{"formula": "Ni2SnY2", "sg": "Immm", "xc": "DFT-r2SCAN", "4d-projected electron count per Y site in the occupied bands": 2.1, "yttrium 4d band centre (filled states only, Fermi level at zero) [eV]": -2.30, "3d-projected electron count per Ni site in the occupied bands": 8.9, "nickel 3d band centre (filled states only, Fermi level at zero) [eV]": -1.88, "5s-projected electron count per Sn site in the occupied bands": 1.3, "tin 5s band centre (filled states only, Fermi level at zero) [eV]": -8.13}
{"formula": "CaLa2Mg6", "sg": "P6/mmm", "xc": "DFT-r2SCAN", "formation enthalpy [eV atom⁻¹]": -0.09}
{"formula": "K2Sc2Sb2S", "sg": "I4/mmm", "xc": "r²SCAN+rVV10", "5p-projected electron count per Sb site in the occupied bands": 4.3, "antimony 5p band centre (filled states only, Fermi level at zero) [eV]": -1.68, "3p-projected electron count per S site in the occupied bands": 4.8, "sulfur 3p band centre (filled states only, Fermi level at zero) [eV]": -4.75}
{"formula": "RhF4 (rhodium tetrafluoride)", "sg": "Cmmm", "xc": "r²SCAN+rVV10", "4d-projected electron count per Rh site in the occupied bands": 6.7, "band center ε_4d − E_VBM of occupied Rh states [eV]": -3.72, "2p-projected electron count per F site in the occupied bands": 5.4, "band center ε_2p − E_VBM of occupied F states [eV]": -4.28}
{"formula": "buetschliite-type K2MnO6Se2", "xc": "r²SCAN+U", "theoretical smallest direct band-gap energy Eg,dir [eV]": 3.93}
{"formula": "Gd2NF3", "sg": "Ibam", "xc": "DFT-r2SCAN", "5d-projected electron count per Gd site in the occupied bands": 1.3, "band center ε_5d − E_VBM of occupied Gd states [eV]": -3.46, "4f-projected electron count per Gd site in the occupied bands": 7.1, "band center ε_4f − E_VBM of occupied Gd states [eV]": -3.27, "2p-projected electron count per N site in the occupied bands": 4.1, "band center ε_2p − E_VBM of occupied N states [eV]": -1.02}
{"formula": "La3RhSn2", "sg": "Pnma", "xc": "DFT-r2SCAN", "partial DOS of La 5d states at EF per eV and La atom": 0.14, "partial DOS of La 4f states at EF per eV and La atom": 0.020, "partial DOS of Rh 4d states at EF per eV and Rh atom": 0.079, "partial DOS of Sn 5s states at EF per eV and Sn atom": 0.003, "partial DOS of Sn 5p states at EF per eV and Sn atom": 0.10}
{"formula": "Pt4ScSn3Sr2", "sg": "P-4m2", "xc": "DFT-r2SCAN", "mean Sr Bader volume [Å3]": 19.2, "mean Sc Bader volume [Å3]": 12.3, "mean Pt Bader volume [Å3]": 28.7, "mean Sn Bader volume [Å3]": 21.8}
{"formula": "Tl3TmY2S6", "sg": "C2/m", "xc": "DFT-HSE06", "remark": "4f levels left out", "theoretical VBM–CBM gap [eV]": 1.98}
{"formula": "H10NiSn2Zr6", "sg": "P-62c", "xc": "DFT-r2SCAN", "density of states at the Fermi energy including spin-orbit interaction [per eV per atom]": 0.40}
{"formula": "Ga2Yb", "sg": "P63/mmc", "xc": "DFT-r2SCAN", "4p-projected electron count per Ga site in the occupied bands": 2.0, "gallium 4p band centre (filled states only, Fermi level at zero) [eV]": -3.08}
{"formula": "La2Rh4Sb3Ti", "sg": "P-4m2", "xc": "DFT-r2SCAN", "elastic tensor component C11 [GPa]": 179, "elastic tensor component C12 [GPa]": 71.8, "elastic tensor component C13 [GPa]": 111, "elastic tensor component C33 [GPa]": 180, "elastic tensor component C44 [GPa]": 41.1, "elastic tensor component C66 [GPa]": 34.4}
{"formula": "Cl8Na3Os", "sg": "C222", "xc": "r²SCAN+rVV10 shifted to the HSE06 gap", "na(589 nm)": 2.04, "index of refraction for b-polarized light (589 nm)": 2.20, "nc(589 nm)": 1.36}
{"formula": "Np3O14Rb2Te2", "sg": "P-1", "xc": "r²SCAN+U", "largest sphere-integrated spin magnetic moment [μB]": 0.84}
{"formula": "Cl8Ga2V", "sg": "C2/c", "xc": "r²SCAN+U+rVV10", "net spin moment [Bohr magnetons per atom]": 0.00}
{"formula": "AgCuFe2O4", "sg": "P-6m2", "xc": "r²SCAN+U", "in-plane electron effective mass m*ab [m₀]": 2.2}